* CaNi<sub>9</sub>Rh<sub>3</sub>Ge<sub>2</sub>As<sub>5</sub> (space group Pm): r2SCAN volume 14 Å³ per atom
* BePo (beryllium polonide) (space group P6<sub>3</sub>mc): r2SCAN shear modulus 34 GPa, Young's modulus 84 GPa
* RaB<sub>2</sub>O<sub>4</sub>(10-11) (space group R-3): r2SCAN+rVV10 (remark: perhaps lowered by a distortion) surface energy 0.5 J/m²
* Ta4VC5 (space group I4/m): revTPSS volume 11 Å³ per atom
* CsLaZnTe<sub>3</sub> (space group Cmcm), substitutional Na impurity at the Zn site: r2SCAN, against HSE06's band edges defect's acceptor level, above the valence-band top 0.30 eV, defect's deepest level, from the nearer band edge 0.30 eV
* Ni<sub>3</sub>InSn<sub>4</sub>Sb (space group P-3m1): r2SCAN net magnetic moment 0.0 μB per atom
* AuVO<sub>4</sub> (space group P4/n): r2SCAN volume 16 Å³ per atom
* Ge<sub>7</sub>Nb<sub>3</sub>N<sub>12</sub> (space group P6<sub>3</sub>/mcm): r2SCAN bulk modulus 128 GPa